Calculated properties

compound & space group & theory & result \\
\hline
Ca$_{2}$InSn & P4/mmm, tetragonal & r²SCAN & perceptual lightness L* 80; a* 2; yellowness (b*) 12; CIELAB chroma C* 12 \\
TaNb$_{2}$Sn & P4/mmm, tetragonal & r²SCAN & electronic density of states N(E$_{F}$) with SO coupling 0.71 per eV per atom \\